Q: What does transition-state theory on rev-vdW-DF2//r2SCAN+rVV10 (no better than guessing on published processes) give for the initial uptake of tetrakis(tert-butoxo)hafnium after the inhibitor bis(dimethylamino)dimethylsilane (100 Pa; a layer with a one-molecule gap in each cell wherever it stays) on clean Cu(111) vs. amorphous HfO₂ with 6.7 OH/nm² (precursor partial pressure 10 Pa) (remark: this method missed its lab check on sticking probabilities; first steps on ideal surfaces, not a film's selectivity; one patch of a glass that a learned potential made; the limits are for a further step that takes 1 s or no time; this approach missed its lab check on selectivity; uptake on HfO2 is rough)?
A: The lower limit of log10 of the uptake-rate ratio Cu(111)/HfO₂ at 250 °C is -2.3, the lower limit of log10 of the uptake-rate ratio Cu(111)/HfO₂ at 350 °C is -3.2, the upper limit of log10(R_Cu(111)/R_HfO₂) for uptake at 250 °C is 0.6 and the upper limit of log10(R_Cu(111)/R_HfO₂) for uptake at 350 °C is 1.1.